Calculations on Ti-site Tc (Tc<sub>Ti</sub>) in rutile TiO<sub>2</sub> (charge +2, spin 1/2, about C2 symmetry, nucleus: Tc with 6 O at 1.74 to 2.12 Å, part of the defect and with the most spin) with r²SCAN on HSE06 geometries (remark: not checked against measurements) yield a ⁹⁹Tc nuclear quadrupole coupling constant (NQCC), eQV_zz/h of -57.9 MHz.
With r²SCAN molecular dynamics, we obtain for the recoil ejection of MoBr2 from the surface of Br/Mo(110) at a coverage of 7.2 atoms/nm² (single trajectory, E<sub>recoil</sub> = 9.642 eV, whole-group kick of MoBr<sub>2</sub> (shared ligands counted) outward along the surface normal, 10 Mo-Mo + 4 Br-Mo anchoring bonds, Mo depth 2.08 Å below the highest atom, 0.84 nm² cell at 0 K) a kinetic energy of MoBr<sub>2</sub> along the surface normal at t = 244.53 fs of 0.54 eV and a kinetic energy of MoBr<sub>2</sub> along the surface normal at t = 328.53 fs of 0.38 eV.
Calculations on a free-standing (001) film of 6 cation layers cut from tetragonal (P42/nmc) ZrO2 (indexed on a 3.6 × 3.6 × 5.2 Å cell, with 1 NH3 taken up on each face per 26 Å² cell) with PBEsol on r²SCAN+rVV10 geometries (remark: not checked against measurements; the film left that phase as it relaxed, and what it became depends on the search; the bare film is only metastable) yield an E<sub>ads</sub> per NH<sub>3</sub> on the clean slab (negative if exothermic) of -1.370 eV.
With r²SCAN, we obtain for Mg on Ga's site next to S on O's site in beta-Ga2O3 (space group C2/m) (charge +3, on the O site with 3 Ga at 1.84 to 1.94 Å and the Ga site with 6 O at 1.94 to 2.07 Å) a Q_Ga (Bader, single atom at r = 2.9 Å from the defect centre) of 1.81 e, a q<sub>Bader</sub>(O) averaged over 2 atoms 3.1 Å from the defect center of -1.29 e, a Q_Ga (Bader, single atom at r = 3.1 Å from the defect centre) of 1.90 e, a Bader charge on a single O atom at 3.3 Å from the defect centre, the lower of 2 distinct values there of -1.36 e, an O QTAIM charge (single atom, 3.3 Å from the defect centre, higher-valued of 2 site types there) of -1.29 e and a Q_Ga (Bader, single atom at r = 3.3 Å from the defect centre) of 1.92 e.
Calculations on the gas-phase ligand exchange Rh(C2H4)2(acac) + Si2H6 → RhH(C2H4)2 + CH3C(O)CHC(CH3)OSiH2SiH3 (acac: acetylacetonate) with PBE0-D3(BJ)//ωB97X-D3(BJ) (remark: not checked against measurements; the saddle lies below the separated products) yield a H(TS) − H(separated reactants) at 298 K on the singlet (S = 0) surface of 78.0 kJ mol⁻¹.
Calculations on N on O's site in rhombohedral LaAlO3 (space group R-3c) (charge +3, C1 symmetry, local vibrational mode: the 3rd highest of 3 found about its light atoms) with r²SCAN (remark: may lie within the host's longitudinal optical band) yield a kinetic energy distribution (KED) fraction for the N atom in the defect of 0.31, a modal KE fraction (O neighbour, 1.46 Å from defect N) of 0.14, a modal KE fraction (Al neighbour, 1.83 Å from defect N) of 0.09, a mode KE fraction on one nearby O of 0.04 and an angle between the c axis and the displacement of the defect N atom of 54 °.
With r²SCAN molecular dynamics, we obtain for one impact of a neutral 15 eV Ar atom on Si(100)-(2×1), with one H on each dimer atom (incident along the normal, aimed at a point 0.1 Å from the middle of the widest gap between the top atoms, on a line that passes 1.91 Å from Si 1.2 Å below the top and 0.15 Å from Si 2.5 Å below the top, slab at 0 K) (remark: one trajectory, not a mean) an Ar projectile depth at deepest penetration (from the topmost host atom, positive downward) of 1.20 Å, a distance of closest approach between the projectile and any H atom of 2.76 Å, a distance of closest approach between the projectile and any Si atom of 1.84 Å, a max. recoil energy (target Si atoms) of 3.07 eV and a max. recoil energy (target H atoms) of 0.15 eV.
Calculations on the elementary step CH<sub>3</sub>CH(CH<sub>3</sub>)OH* → CH<sub>3</sub>C(CH<sub>3</sub>)OH* + H* on Cl-covered Ru(0001) with 5.9 preadsorbed Cl atoms per nm² (slab cell with a surface area of 1.02 nm²) with harmonic transition-state theory on RPBE//rev-vdW-DF2 (remark: the barrier may be too high, as the path starts above the reactants' lowest state; the barrier may be too low, as DFT didn't follow the whole path; may be too fast, as any rise to the separated fragments isn't counted) yield a log₁₀ of the forward rate constant k<sub>f</sub> (s⁻¹) at 200 °C of 1.1, a log₁₀ of the forward rate constant k<sub>f</sub> (s⁻¹) at 300 °C of 3.3, a log₁₀ of the forward rate constant k<sub>f</sub> (s⁻¹) at 400 °C of 4.9 and a log10(s<sub>r</sub>) at 300 °C, with s<sub>r</sub> the reactive sticking coefficient without blocking by the layer of -14.7.
With GGA-PBEsol, we obtain for Al<sub>3</sub>Sc (space group Pm-3m) (L1_2 structure, at 4 GPa hydrostatic pressure, uniaxial tension along [111], other stresses relaxed, stress and strain measured from the pressurized state) a true tensile stress σ at ε = 1% of 2.11 GPa, a true tensile stress σ at ε = 2.5% of 4.97 GPa, a true tensile stress σ at ε = 5% of 9.03 GPa, a true tensile stress σ at ε = 7.5% of 12.3 GPa, a true tensile stress σ at ε = 10% of 15.1 GPa and a true tensile stress σ at ε = 12.5% of 17.3 GPa.
Calculations on La-site Y next to a native O interstitial (Y<sub>La</sub>–O<sub>i</sub>) in hexagonal La<sub>2</sub>O<sub>3</sub> (space group P-3m1) (charge -2, on the O site with 4 La at 2.37 to 2.45 Å, atom: Y with 5 O at 2.21 to 2.33 Å, part of the defect) with r²SCAN yield a net Bader charge on Y in the ground state of 2.17 e.
Calculations on the reaction [VOF(H<sub>2</sub>O)<sub>4</sub>]⁺(aq) ⇌ [VOF(OH)(H<sub>2</sub>O)<sub>3</sub>](aq) + H⁺(aq) with PBE0-D3(BJ)/SMD//B3LYP-D4 with no outer waters and a literature proton hydration energy (remark: the same calculation in ωB97M-V/SMD missed its lab check; the method's mean absolute error on like measurements is 4.1 log units) yield a pK_a at 25 °C of 5.4.
Calculations on a perovskite (BaTiO<sub>3</sub>)_8 cell with Sc occupying 1 and Nb occupying 1 of the Ti positions (clamped single-domain crystal at 0 K, lowest-energy atomic arrangement found, optimized at zero stress, space group Cm, referred to pseudocubic axes a ≤ b ≤ c) with r²SCAN+rVV10 with PBEsol's Born charges and ε∞ (remark: this method missed its lab check; the cell is polar, so this may be a frozen ferroelectric's response) yield an avg. static dielectric constant κ of 59.4, a static κ along the a axis of 73.7, a static permittivity in the b direction of 73.7 and a c-axis static dielectric constant of 30.8.
Calculations on a Zn atom (bonded to 4 O; 3.55 Å from the defect) at an O vacancy holding one H (charge +1; as H on metal; the missing O was bonded to 2 In and 2 Zn; nearest metals Zn at 2.2 Å, Zn at 2.3 Å, In at 2.3 Å, In at 2.6 Å and In at 3.0 Å) in amorphous In-Zn-O with In:Zn = 2:1 with r²SCAN (remark: not checked against measurements; a learned potential made the glass; without the cell's charged background, about 0.2 eV higher per unit of positive charge; with the core hole its sign may differ) yield an initial-state Zn 1s core-level binding energy shift relative to the Zn average in the defect-free film of -0.04 eV and an initial-state contribution to the Zn 1s binding energy shift, referenced to the same atom with no defect present of 0.14 eV.
Calculations on an O atom (neighbours Zn at 1.99 Å (which has 4 O), Zn at 2.09 Å (4 O), In at 2.10 Å (5 O), In at 2.25 Å (6 O); 1.68 Å from the defect) at an O vacancy (charge +2; the missing O was bonded to 2 In and 2 Zn; nearest metals Zn at 1.9 Å, In at 1.9 Å, Zn at 2.0 Å, In at 2.5 Å and Zn at 3.0 Å) in amorphous In-Zn-O with In:Zn = 1:2 with HSE06 on r²SCAN geometries (remark: such values missed their lab check; a learned potential made the glass) yield an oxygen-17 quadrupolar coupling C_Q of -3.05 MHz and an EFG asymmetry parameter η of 0.15.
With RPBE//rev-vdW-DF2, we obtain for CH<sub>2</sub>CHCH* dissociation to CH<sub>2</sub>CHC* + H* at the (111) surface of platinum (remark: not checked against measurements) a reaction energy relative to isolated adsorbed species, without coadsorbate interactions of -0.03 eV.
With r²SCAN+rVV10, we obtain for the band of the torsion of OH bonded to Si (one mode per cell) at the reacting site after the step Zn-O-H* + Hf(NMe2)4 → Zn-O-Hf(NMe2)3* + HNMe2 (earlier: ZnMe2 binds at O-H and loses Me as CH4, then H2O replaces the grafted group's Me with OH, releasing CH4) on Q³ α-cristobalite SiO<sub>2</sub>(101) surface (4.9 SiOH nm⁻²) (1.6 nm² per periodic cell) (remark: not checked against measurements; the product may have lower forms) a per-cell infrared absorption intensity for light polarized normal to the surface of 17 km/mol.
Calculations on the reaction Rh(MeCp)(chd)* → Rh(MeCp)* + chd* on Rh(111) precovered with 7.6 CO per nm² (1.57 nm² cell, chd: 1,3-cyclohexadiene) with r²SCAN+rVV10//rev-vdW-DF2 (remark: the same calculation in rev-vdW-DF2 missed its lab check on clean surfaces' barriers; the barrier may be too high, as the path starts above the reactants' lowest state; any barrier to entering the layer is left out; the slab's lower magnetic state isn't used) yield an E<sub>TS</sub> − E(gas-phase reactant) of -1.36 eV.
Calculations on O-site C next to H at an interstitial site (C<sub>O</sub>–H<sub>i</sub>) in HfO<sub>2</sub> (space group Pca2<sub>1</sub>) (charge +3, at a 3-fold site of O, C1 symmetry, local vibrational mode: the highest of 5, mainly a stretch of C-H) with r²SCAN yield a deuterium isotopic shift Δν in the harmonic approximation (D substituted for the defect H) of -810.8 cm^-1, a harmonic H/D frequency ratio with the defect's H replaced by D of 1.367 and a change in harmonic wavenumber when the defect's carbon-12 atom is replaced by carbon-13 of -7.6 cm^-1.
With ωB97M-V/SMD//B3LYP-D4, we obtain for the intermediate in the aqueous cleavage of the Si-O bond of Si(CH2OH)(OH)2-OSiH3 (a cluster model of a low-k film or a silane's monolayer) by water (3 further explicit waters, in pure water, associative path; at this point: adduct) a Wiberg bond index (WBI) for the Si-O bond to the departing group of 0.51, an IAO partial charge of the central Si of 1.75 e and an IAO charge on the leaving O of -1.03 e.
With DD-PBE0, we obtain for interstitial F in amorphous Ga-Zn oxide (Ga:Zn = 5:1) (mean over sites) (remark: a learned potential made the glass; not checked against measurements; a lower hop is often missed; one hop doesn't show how mobile it is) a lowest energy barrier for one F jump between sites at charge state -1 of 0.84 eV.
Calculations on an unsupported 6-cation-layer (010) slab cleaved from ferroelectric o-Hf<sub>0.5</sub>Zr<sub>0.5</sub>O<sub>2</sub> (Pca21) (polar axis c, Hf and Zr in alternate planes, 2×1 cell, bare, doped with 2 La for Hf and 1 O vacancy per 53 Å² cell, dopants in the outermost cation layer) with LDA on r²SCAN+rVV10 geometries (remark: not checked against measurements; includes a lasting rearrangement of the host) yield a solution energy (hexagonal La<sub>2</sub>O<sub>3</sub> consumed, monoclinic HfO<sub>2</sub> formed) of -0.652 eV per La and a doping-induced shift of the dopant-side vacuum level relative to the far-side vacuum level of -2.06 eV.
With r²SCAN ΔSCF, we obtain for an In atom (with a share of the trapped electrons; neighbours O at 2.10, 2.20, 2.27 and 2.29 Å; nearest metal In at 2.83 Å; 3.26 Å from the defect) at interstitial H (charge -1; as a hydroxyl; nearest metals In at 2.6 Å, In at 2.7 Å, In at 2.9 Å, In at 3.2 Å and In at 3.2 Å) in amorphous In2O3 (remark: not checked against measurements; a learned potential made the glass; metals trap two of the electrons, and in HSE06 such forms are almost never as stable as charge +1; includes a lasting rearrangement of the glass; without the cell's charged background, about 0.2 eV higher per unit of positive charge) an In 3d core-level binding energy shift relative to the In average in the defect-free film of -0.19 eV.
With HSE06 on r²SCAN geometries, we obtain for a Zn atom (bonded to 5 O; 2.72 Å from the defect) at an O vacancy holding one H (charge -1; as H on metal; the missing O was bonded to 2 In and 1 Zn; nearest metals In at 1.8 Å, In at 1.9 Å, Zn at 2.2 Å, Ga at 2.8 Å and Ga at 3.0 Å) in glassy InGaZnO<sub>4</sub> (remark: such values missed their lab check; a learned potential made the glass; the structure isn't a minimum in HSE06; it may ionize in a larger cell; metals trap two of the electrons, and in HSE06 such forms are almost never as stable as charge +1) a ⁶⁷Zn quadrupolar coupling constant C_Q of 12.2 MHz.
With RPBE//rev-vdW-DF2, we obtain for SiH<sub>3</sub>CH<sub>3</sub>* → CH<sub>3</sub>* + SiH<sub>3</sub>* on the (100) face of CoSi, Co/Si-terminated, with 1.9 Cp nm⁻² preadsorbed (slab cell with a surface area of 1.56 nm²) (remark: the clean surface was searched harder than the layer; the clean surface's cell may differ in width; the clean surface's value is doubtful) a transition-state destabilisation relative to the clean surface, both energies referenced to the gas (positive = less stable) of 0.29 eV.
Calculations on adsorbed BH<sub>3</sub> on Ir(211) with preadsorbed F at 12.8 atoms/nm² (slab cell with a surface area of 1.09 nm²) with RPBE//rev-vdW-DF2 (remark: the same calculation in rev-vdW-DF2 missed its lab check on clean surfaces; the layer rearranges into a higher form than its reference, and a lower one may exist; an adsorbed state may be short-lived) yield a change in E<sub>ads</sub> with respect to the pristine surface (positive = less strongly bound) of 0.69 eV.
With LC-ωPBE-D3(BJ)/SMD//B3LYP-D4 with no outer waters, we obtain for the aqueous equilibrium [Cu(C2H3O2)2]⁻ + C2H3O2⁻ ⇌ [Cu(C2H3O2)3]²⁻ (ligand, in any protonation state: acetate) (remark: the same calculation in ωB97M-V/SMD missed its lab check; the method's mean absolute error on like measurements is 10.4 log units) a lg K for complex formation at 25 °C of -5.5.
With r²SCAN, we obtain for an O atom (bonded to 1 In and 3 Zn; 3.08 Å from the defect) at an O vacancy holding one H (charge +1; as H on metal; the missing O was bonded to 1 In and 3 Zn; nearest metals Zn at 2.0 Å, Zn at 2.1 Å, In at 2.4 Å, Zn at 2.8 Å and Zn at 3.4 Å) in amorphous In-Zn-O with In:Zn = 1:3 (remark: such values missed their lab check; a learned potential made the glass) an oxygen-17 quadrupolar coupling C_Q of 3.03 MHz and an EFG asymmetry parameter η of 0.54.
With r²SCAN+rVV10 on rescaled rev-vdW-DF2 geometries, we obtain for subsurface F migration toward the (111) surface of Cu (least tightly bound of 3 adsorbed F per cell (5.9 per nm²), returning to its most stable surface site from its most stable site up to 2.15 Å below, with the others kept on the surface) (remark: not checked against measurements; a host atom moved far off its site; metastable, as a structure with another adatom moved lies lower; a lower route may have been missed; the saddle leads to a state with another adatom moved) an overall classical barrier height (ZPE excluded) of 0.09 eV.
With r²SCAN-D4/SMD//B3LYP-D4, we obtain for the aqueous cleavage of the W-N bond of WO2(OH)-NHWO2OH (a cluster model of the oxidised surface of a nitride of W) by acid hydrolysis with H3O⁺ (3 further explicit waters, etchant at 1 mol/L, hydrolysis) (remark: this method missed its lab check; includes the metal's uptake of water; the metal may hold too few waters; forms with a further bridge, which can be much lower, were left out) a complexation free energy at 25 °C (reactant complex minus separated reactants) of -39.7 kJ mol⁻¹, a ΔG‡ (W–N cleavage, 25 °C, vs. separated reactants) of -3.1 kJ mol⁻¹ and a product-complex free energy at 25 °C, referenced to the free reactants of -89.2 kJ mol⁻¹.
Calculations on Co_Ti at the coherent C54-TiSi<sub>2</sub>(001)/O-terminated SiO<sub>2</sub>(0001) (α-quartz) interface (most favourable site, one solute atom every 0.59 nm², surface cells coinciding 1:1, rotation angle 0.1°, SiO<sub>2</sub> strained -2.9%/-3.4%, a-shortest, c-longest axis setting) with r²SCAN (remark: an idealized interface, with no sites tried inside the SiO2) yield a solute-to-nearest-Si distance for the Co solute of 2.24 Å, a solute-to-nearest-Ti distance for the Co solute of 2.92 Å, a solute-to-nearest-O distance for the Co solute of 2.94 Å, a Bader charge on the Co solute atom of -0.46 e, a Hirshfeld spin moment of the Co solute of 0.00 Bohr magnetons and an atomic volume of the Co solute (Voronoi) of 13.0 Å3.
With CCSD(T)//ωB97X-D3(BJ), we obtain for the gas-phase dissociative electron attachment e⁻ + Nb(vinyl)F4 → Nb(vinyl)F3⁻ + F (remark: not checked against measurements; a ground state's spin is unsure) a thermochemical threshold E<sub>th</sub>(0 K) of 4.18 eV.
With rev-vdW-DF2, we obtain for an ordered monolayer of the carboxylic acid C8H8O2 (R-COOH → RCOO* + ½ H2, R = benzyl) on bare Ag(111) (4.63 molecules per nm², 2 per cell) a mean molecule–substrate bond count of 3 per molecule and a mean O_ads–Ag_surf bond length of 2.35 Å.